Calculated properties

Rh2AlInO8 (space group P-1) was studied in PBEsol+DMFT, where its calculated E_g equals 0.00 eV. Within AM05, HfNi2As2 (space group I4/mmm) is found to have an average DOS within approximately ±0.2 eV of the Fermi level of 0.515 states/eV per atom. NbMo7 (space group P4/mmm) (+2.4% shear strain between [100] and [001]) was studied in MACE-MPA-0 (machine-learned potential), where its strain energy E_s equals 2.324 meV per atom and its shear stress equals 1.957 GPa. Within rVV10, FeNi2Ga (space group P4/mmm) (at 2.5 GPa) is found to have a volume of 11.8 Å^3/atom.